Computed values

r²SCAN+rVV10 gives Na₂ThTe₃ (space group C2/c) a ρ of 5.62 g/cm^3, a decomposition energy (negative if stable) of 12 meV per atom and an E_coh per atom of 4.03 eV/atom. DFT-r2SCAN predicts that MgPt₂Au (space group P2/m) has a ρ of 15.93 g/cm^3, a decomposition energy (negative if stable) of 116 meV per atom, an E_coh per atom of 4.56 eV/atom and an electronic density of states at the Fermi level N(E_F) of 0.40 per eV per atom. DFT-r2SCAN gives La2NH (space group R-3m) a ρ of 6.58 g/cm^3, a decomposition energy (negative if stable) of 20 meV per atom, an E_coh per atom of 4.79 eV/atom and an electronic density of states at the Fermi level N(E_F) of 0.45 per eV per atom. DFT-r2SCAN gives LiSrPtSb (space group F-43m) a ρ of 8.12 g/cm^3, a decomposition energy (negative if stable) of 263 meV per atom, an E_coh per atom of 3.63 eV/atom and an electronic density of states at the Fermi level N(E_F) of 0.02 per eV per atom. DFT-r2SCAN predicts that BaMo4As2 (space group Cmmm) has a ρ of 7.96 g/cm^3, an E_coh per atom of 4.64 eV/atom and an electronic density of states at the Fermi level N(E_F) of 0.61 per eV per atom. DFT-r2SCAN predicts that Mg₄Rh₃PtAl (space group I4mm) has a ρ of 7.63 g/cm^3, a decomposition energy (negative if stable) of 22 meV per atom, an E_coh per atom of 4.34 eV/atom and an electronic density of states at the Fermi level N(E_F) of 0.21 per eV per atom. rev-vdW-DF2 predicts that NbTe3 (space group P21/m) has a ρ of 7.25 g/cm^3, a decomposition energy (negative if stable) of 58 meV per atom and an electronic density of states at the Fermi level N(E_F) of 0.41 per eV per atom. DFT-r2SCAN predicts that LaPdSb2 (space group P4/nmm) has a ρ of 7.79 g/cm^3, a decomposition energy (negative if stable) of 14 meV per atom, an E_coh per atom of 4.26 eV/atom and an electronic density of states at the Fermi level N(E_F) of 0.72 per eV per atom.